Computed values

Within GGA-PBEsol, the (0 1 0) surface plane of K2Cd3SnP4 (No. 8) (4.3 Å slab) is found to have an ionization energy of 3.40 eV.

Na2Sb2SeS3 (No. 6) was studied in LAK, where its onset of strong absorption (10 per μm) equals 2.375 eV, its reflectance at 589 nm equals 32.04 %, its refractive index at 589 nm equals 3.600, its extinction coefficient at 589 nm equals 0.172, its refractive index at 193 nm equals 1.323 and its extinction coefficient at 193 nm equals 1.970.

Within HSE, Y2Ni2Al3Ga (Cm) is found to have a volume of 17.6 Å³/atom.

Within TM, As_{O} (next to 1 Sn) in Ruddlesden-Popper barium orthostannate (substituted fraction x = 1/20) is found to have a net spin moment of the cell of 1 μB and a largest spin moment on one atom of 0.336 μB.